Computed values

CF2 on the (111) surface of copper | rev-vdW-DF2 | shortest C–Cu bond length between adsorbate and surface 2.01 Å | internal F-C bond length of the adsorbate 1.35 Å
CF2 on clean Cu2O(111), 0.81 intact molecules per nm² | r2SCAN+rVV10 (remark: at best metastable, as a reacted form is lower in r2SCAN+rVV10) | shortest bond from adsorbate C to surface Cu 1.88 Å | largest change in C-F bond length on adsorption 0.031 Å